| crystal | system | functional | remark | distance between the platinum solute and its closest silicon neighbor [Å] | distance between the platinum solute and its closest ruthenium neighbor [Å] | distance between the platinum solute and its closest nitrogen neighbor [Å] | Bader charge of the Pt solute [e] | Voronoi cell volume of the Pt solute [Å^3] |
|---|---|---|---|---|---|---|---|---|
| Pt at the coincidence interface between Ru(0001) and β-Si$_{3}$N$_{4}$(0001) | most favorable segregation site, 1 solute per 1.58 nm², supercell with 25:3 surface cells, rotation angle 30°, in-plane strains in Si$_{3}$N$_{4}$ of 2.6% and 2.6% | r2SCAN | an idealized interface, with no sites tried inside the Si3N4 | 2.24 | 2.60 | 3.03 | -1.10 | 13.9 |